tetragonal CsSnP [P4/nmm, no. 129] by RPBE+D3 → V/N 49 Å3/atom
tetragonal B2AlN3 [I-4m2, no. 119] by PET-OMAD-S (machine-learned potential) → V/N 7 Å3/atom